- monoclinic ZrO2 (P21/c) alloyed with Ge and Ti at 3.12% and 3.12% of the metal sites, respectively, zero pressure, one Zr30GeTiO64 SQS: r2SCAN+rVV10 (remark: not checked against measurements) Hill bulk modulus 176 GPa, Hill shear modulus 84 GPa
- bare (0001) face of cobalt, reaction [C2H3O2]* + Hf(NMe2)4 → NMe2* + [C2H3O2]Hf(NMe2)3* (Hf(NMe2)4 = tetrakis(dimethylamido)hafnium) at a full inhibitor layer of acetic acid (bound by AcOH → C2H3O2* + ½ H2; 6.8 per nm²), less one molecule per cell,, supercell area 1.47 nm², p_gas = 10 Pa: transition-state theory on r2SCAN+rVV10 (remark: not checked against measurements; an upper limit; from a constrained structure, not a true saddle; the final products' energy is unknown; the true top may be higher; with estimated vibrations) log10 of the net rate per site in s⁻¹, ignoring competing reactions (150 °C) -20.6, log10 of the net rate per site in s⁻¹, ignoring competing reactions (250 °C) -17.7, log10 of the net rate per site in s⁻¹, ignoring competing reactions (350 °C) -15.7
- O monovacancy close to the am-SiO2/beta-Ga2O3(-201) heterointerface, 1.4 Å into the amorphous SiO2 from interface 1, at a site bonded to 2 Si, Fermi level at the VBM of β-Ga2O3, against O2 molecules: HSE06 (remark: one site in one model; not checked against measurements) formation energy (charge +1) 3.27 eV, formation energy (charge 0) 5.80 eV
- amorphous InGaZnO_x (In/Ga/Zn molar ratio 4/2/3), H atom (of a hydroxyl; nearest O at 0.979 and 2.06 Å; its O has Zn at 2.03 Å (which has 4 O), Zn at 2.05 Å (5 O), In at 2.26 Å (5 O)) at interstitial H (charge +1; as a hydroxyl; nearest metals Zn at 2.3 Å, Zn at 2.4 Å, Zn at 2.4 Å, In at 2.5 Å and Ga at 3.0 Å): r²SCAN (remark: such values missed their lab check, which had only other elements; a learned potential made the glass) quadrupole coupling C_Q of ²H 0.252 MHz, field-gradient asymmetry η 0.02
- hydroxylated α-cristobalite SiO2(101) (single silanols, 4.9 OH/nm²), C atom (in C10H18HfNO; bonded to 3 H and C; one of 2 alike) of the adsorbed product of the step O-Hf(C5H5)(NMe2)2* + iPrOH → O-Hf(C5H5)(NMe2)(OiPr)* + HNMe2 (earlier: HfCp(NMe2)3 binds at O-H and loses NMe2 as HNMe2), at a coverage of 0.61/nm²: PBEsol ΔSCF on r2SCAN+rVV10 geometries (remark: not checked against measurements; the product may have lower forms) core-level C 1s binding-energy shift (relative to C bonded to 3 H and C in gaseous iPrOH) -0.57 eV
- 2H-stacked MoSe2 (P63/mmc) in which rhenium substitutes for 2% of the molybdenum atoms (impurity density 3.2×10²⁰ cm⁻³), bulk layered material, ordered neutral dopants, lattice constants fixed at pristine r2SCAN+rVV10 values, SOC neglected: TASK on r2SCAN+rVV10 geometries (remark: not checked against measurements; its carriers are neither clearly free nor bound) magnetic moment per dopant 0.65 μB, magnetic moment on Re 0.25 μB, magnetic moment on Re's neighbors 0.00 μB
- Pca2₁ HfO2 with Ca on 6.25% and Mo on 6.25% of the cation sites, zero pressure, one Hf28Ca2Mo2O64 SQS: r2SCAN+rVV10 effective coordination number of O 3.3, mean bond length of O 2.113 Å
- gas-phase ion-pair formation e⁻ + GeCp2 → GeCp⁺ + Cp⁻ + e⁻: B2GP-PLYP-D3(BJ)//ωB97X-D3(BJ) (remark: not checked against measurements) thermochemical threshold energy at 0 K 6.07 eV
- bare Cu(111), dichlorobis(cyclopentadienyl)hafnium adsorbed, 0.88 nm² cell: RPBE//r2SCAN+rVV10 (remark: not checked against measurements) molecular adsorption energy (negative if bound) 0.41 eV
- amorphous InGaZnO_x (In/Ga/Zn molar ratio 1/2/1), O atom (neighbours Ga at 1.83 Å (which has 4 O), Zn at 1.95 Å (4 O), In at 2.21 Å (6 O), Zn at 2.26 Å (4 O); 2.95 Å from the defect) at an O vacancy (charge 0; the missing O was bonded to 1 In, 1 Ga and 1 Zn; nearest metals Ga at 1.6 Å, Zn at 1.8 Å, In at 2.0 Å, Zn at 3.4 Å and Ga at 3.5 Å), broadening of 1 eV, energy axis shifted so the ZnO peak matches experiment: LAK with a full core hole on r2SCAN geometries (remark: not checked against measurements; a learned potential made the glass) peak cross-section of the O K-edge absorption (1st of 4 peaks) 0.86 Mb, peak cross-section of the O K-edge absorption (2nd of 4 peaks) 0.76 Mb, peak cross-section of the O K-edge absorption (3rd of 4 peaks) 0.80 Mb, peak cross-section of the O K-edge absorption (4th of 4 peaks) 0.88 Mb
- wurtzite-structure Al0.67Sc0.33N with 16.7% of its cation sites occupied by La, (0001) film, equibiaxial strain +1%, one SQS realization (Al24Sc16La8N48), lowest unconstrained path found for polarization switching in 48 f.u.: LDA (remark: not checked against measurements) switching barrier 29.9 meV per formula unit
- gaseous HfEt(NMe2), name: (dimethylamido)(ethyl)hafnium: PBE0-D3(BJ)//ωB97X-D3(BJ) (remark: not checked against measurements; more diffuse functions might bind the anion more) anion vertical detachment energy 0.29 eV
- a 5-atom Rh cluster on bare ZrN(100), lowest flat-lying form: r2SCAN+rVV10 shortest Rh-Rh distance within the cluster 2.87 Å, shortest distance to a surface N atom 1.97 Å, net Bader charge on the cluster -2.73 e, net Hirshfeld spin moment on the cluster 0.8 μB, adhesion energy against the free cluster frozen in this shape (positive if bound) 18.10 eV
- monoclinic HfO2 in P21/c, F on O's site next to N on O's site, charge +1, spin 1/2, on the O site with 3 Hf at a mean 2.08 Å and the O site with 3 Hf at a mean 2.08 Å, about C1 symmetry, nucleus: Hf with 6 O at 2.04 to 2.23 Å and 1 N at 2.12 Å, 2.12 Å from the atom with the most spin: PBEsol on HSE06 geometries (remark: this charge is never the stable one) net spin on the atom (in its Voronoi cell) -0.003 electrons
- low-density amorphous InGaZnO4 (5.53 g/cm³), O atom (bonded to 3 Ga; 2.67 Å from the defect) at an O vacancy holding two H (charge 0; as two H on metals; the missing O was bonded to 1 In and 2 Ga; nearest metals Ga at 1.6 Å, In at 2.2 Å, Ga at 2.5 Å, Zn at 2.9 Å and Ga at 3.6 Å): LAK on r2SCAN geometries (remark: such values missed their lab check; a learned potential made the glass) quadrupole coupling C_Q of ¹⁷O 4.78 MHz
- the reaction CH3NHCCH2* → CH2CNHCH2* + H* on Co/Si-terminated CoSi(100): r2SCAN+rVV10//rev-vdW-DF2 (remark: the same calculation in rev-vdW-DF2 missed its lab check; the slab's lower magnetic state isn't used) activation barrier from the adsorbed reactant 0.93 eV
- reaction BCl2(AsH3)(g) → BCl2(g) + AsH3(g): B2GP-PLYP-D3(BJ)//ωB97X-D3(BJ) (remark: not checked against measurements) bond dissociation energy at 0 K 0.43 eV
- amorphous InGaZnO_x (In/Ga/Zn molar ratio 3/1/2), O atom (bonded to 4 In at 2.11 to 2.30 Å), non-defective cell, melt-quench realization 5: HSE06 on r2SCAN geometries (remark: such values missed their lab check; a learned potential made the glass) quadrupole coupling C_Q of ¹⁷O -3.13 MHz
- H at an O vacancy site in amorphous In Ga oxide with In and Ga in the atomic ratio 1:2, H attached to Ga at a distance of 1.52 Å, q = -1, no O closer to H than the one at 2.22 Å: r²SCAN (remark: a learned potential made the glass; this method's wavenumbers just missed their lab check) highest harmonic wavenumber of H 2141 cm-1, Bader charge of H -0.39 e
- PhSH adsorbed on Si(100)-(2×1), with one OH and one H on each dimer, and every OH on the same side of the row, molecular adsorbate, areal density 0.85 nm⁻²: rev-vdW-DF2//r2SCAN+rVV10 (remark: not checked against measurements) adsorption energy (negative if bound) -0.62 eV
- hexagonal GaN, defect pair of zinc substituting for gallium and boron substituting for gallium (Zn_Ga–B_Ga), charge state -1, C1 symmetry: PBEsol at r2SCAN's lattice bond length B-N (the shortest at the defect) 1.605 Å
- rutile TiO2(110) slab chlorinated to 2.6 terminal Cl and 2.6 bridging Cl per square nanometer, etch step *TiCl + *O + HF(g) + HF(g) → *TiCl-F + *O-H + HF(g) (HF splitting its H-F bond over TiCl and O, with a second HF as the proton's relay), A = 1.15 nm² per surface cell: r2SCAN+rVV10 (remark: includes the strain of a crowded layer; sensitive to the slab's thickness) zero-point correction to the co-adsorption energy of both molecules before reaction 0.14 eV
- clean GaAs(001) beta2(2x4), reaction H2S(g) → SH* + H* (dissociative adsorption) at the two atoms of one dimer (bare As and bare As), top dimer, 2.55 nm² surface cell: transition-state theory on HSE06-D3(BJ)//r2SCAN+rVV10 (remark: r2SCAN+rVV10 missed its lab check on barriers; the saddle may be that of another motion) log10 of the rate of crossing the barrier in s⁻¹ (from the gas at 1 Torr, per free site, 400 °C) -2.3, log10 of the rate of crossing the barrier in s⁻¹ (from the gas at 1 Torr, per free site, 550 °C) -1.5, log10 of the rate of crossing the barrier in s⁻¹ (from the gas at 1 Torr, per free site, 700 °C) -0.9, log10 of the rate constant of crossing the barrier in s⁻¹ (from an intermediate, 400 °C) -0.5, log10 of the rate constant of crossing the barrier in s⁻¹ (from an intermediate, 550 °C) 1.8, log10 of the rate constant of crossing the barrier in s⁻¹ (from an intermediate, 700 °C) 3.5
- a free-standing (111) film of 2 cation layers cut from polar orthorhombic (Pca21) Hf0.5Zr0.5O2, polar axis c, Hf and Zr in alternate planes, 1×2 cell, with 1 × (O²⁻ added on the positive face and O²⁻ taken off on the negative face) per 91 Å² cell: HSE06 on r2SCAN+rVV10 geometries (remark: this method missed its lab check; it may have no barrier to the lower form; only metastable; the k-mesh can miss a band edge) ionisation energy (from the bulk band edge, polarization's positive face) 8.10 eV, ionisation energy (from the bulk band edge, polarization's negative face) 7.65 eV